{"formula": "Al₄NiCoFe₂", "sg": "P4/mmm", "xc": "EAM (force field)", "energy relative to the composition-weighted average of FeNiAl₂ and FeCoAl₂ in their Fm3̄m forms [meV per atom]": 0.162}